Calculated properties

LDA gives Bi1 In2 S2 Se2 (space group Imma, orthorhombic) (remark: doubtful: it includes the strain energy of another functional's geometry) an In₂BiS₄–In₂BiSe₄ mixing energy (Imma endmembers as reference) of 7.487 meV per atom.